Simulation summary

Crystal; Space group; System; Method; Remark; Result; measured
CuInAl; Fmmm; (110) surface, 4.4 Å film; GGA-PBEsol; -; DOS near E_F (about ±0.2 eV) 0.468 states/eV per atom; -
L10 PtMn; -; -; GGA-PBEsol; not the ground state; "DOS near E_F (about ±0.2 eV) 0.618 states/eV per atom; Fermi velocity averaged over the Fermi surface 4.818 10⁵ m/s; electron spin polarization in an energy window around E_F -6.06 %; max. atomic spin moment m_s 3.625 Bohr magnetons"; ordered moment 4.3 μB (tetragonal, for Mn, 290 K)
Sn2Si3C2Ge3; #160; (11-20) facet, d_slab = 7.4 Å; optB86b-vdW; -; DOS near E_F (about ±0.2 eV) 0.299 states/eV per atom; -
WMoN; #74; (110) facet, d_slab = 4.5 Å; GGA-PBEsol; -; DOS near E_F (about ±0.2 eV) 0.938 states/eV per atom; -